Calculated properties

With HSE06 (partly with r²SCAN force constants) + T-matrix and Boltzmann transport, we obtain for Nb replacing C in 4H-SiC [P63mc, hexagonal] (4H, C(k) site, q = +1, off-center Nb, no phonon-carrier scattering, n_def = 1×10²⁰ cm⁻³, orientational average) (remark: the same calculation in r2SCAN missed its lab check on dopants that give free carriers; from a small supercell, whose images affect the defect strongly) a lattice thermal conductivity at room temperature with defect scattering from the mass difference only of 184 W m-1 K-1.